formula & case & functional & remark & length of the defect's C-C bond [Å] \\
\hline
sinoite (disilicon dinitride oxide) & complex of a C dopant on a N site and a C dopant on a N site, charge state +2, C1 symmetry & PBEsol at r2SCAN's lattice & the structure may be metastable in r2SCAN & 1.418 \\